LaS(100)/NbRuSb(110) interface
functional: r2SCAN+rVV10
shortest nearest-neighbour distance across the interface: 2.78 angstrom
interface dipole Δ: -2.15 eV

WP₂(111)/TiS₂(0001) interface
functional: r2SCAN+rVV10
shortest nearest-neighbour distance across the interface: 2.15 angstrom
interface dipole Δ: -1.30 eV

IrGe(011)/Ba₃As₁₄(011) interface
functional: r2SCAN+rVV10
shortest nearest-neighbour distance across the interface: 2.41 angstrom
interface dipole Δ: 0.62 eV

tetragonal MoO₂(101)/InN(101̄0) interface
functional: r2SCAN+rVV10
shortest nearest-neighbour distance across the interface: 1.81 angstrom
interface dipole Δ: -0.92 eV

ScAl₃(110)/Th₂N₂Te(103) interface
functional: r2SCAN+rVV10
shortest nearest-neighbour distance across the interface: 1.96 angstrom
interface dipole Δ: 0.78 eV

NdTe(100)/In₆WO₁₂(112̄0) interface
functional: r2SCAN+rVV10
shortest nearest-neighbour distance across the interface: 2.22 angstrom
interface dipole Δ: 0.20 eV

TaMoN(001)/AlSb(100) interface
functional: r2SCAN+rVV10
shortest nearest-neighbour distance across the interface: 1.92 angstrom
interface dipole Δ: -1.90 eV

Fm-3m ZrN(100) on P-3m1 SnS2(0001)
functional: r2SCAN+rVV10
shortest nearest-neighbour distance across the interface: 2.59 angstrom
interface dipole Δ: -3.14 eV

Nb(110)/GeSb₂Te₄(0001) interface
functional: r2SCAN+rVV10
shortest nearest-neighbour distance across the interface: 2.74 angstrom
interface dipole Δ: 0.16 eV

ErMg(110)/SrAl₄O₇(001) interface
functional: r2SCAN+rVV10
shortest nearest-neighbour distance across the interface: 2.12 angstrom
interface dipole Δ: 0.64 eV

PbS(100)/ZnGa₂O₄(100) interface
functional: r2SCAN+rVV10
shortest nearest-neighbour distance across the interface: 2.23 angstrom
interface dipole Δ: -1.36 eV

Fm-3m Co(110) on Cmcm La3TaO7(110)
functional: r2SCAN+rVV10
shortest nearest-neighbour distance across the interface: 1.89 angstrom
interface dipole Δ: 3.33 eV

C2/m TaSb2(001) on R-3m B(10-11)
functional: r2SCAN+rVV10
shortest nearest-neighbour distance across the interface: 2.14 angstrom

MoC(112̄0)/BeSiN₂(010) interface
functional: r2SCAN+rVV10
shortest nearest-neighbour distance across the interface: 1.59 angstrom
interface dipole Δ: 0.17 eV

TiSi₂(010) (Cmcm)/As₂Te₃(201) interface
functional: r2SCAN+rVV10
shortest nearest-neighbour distance across the interface: 2.59 angstrom
interface dipole Δ: -1.05 eV

I4/mcm Ta2B(101) on Pnma CuSbS2(001)
functional: r2SCAN+rVV10
shortest nearest-neighbour distance across the interface: 1.96 angstrom
interface dipole Δ: -1.14 eV